AlFeH6K (No. 5); DFT-r2SCAN; volume per atom: 10.3 Å^3/atom
ORbTl (No. 12); DFT-PBEsol; volume per atom: 25.0 Å^3/atom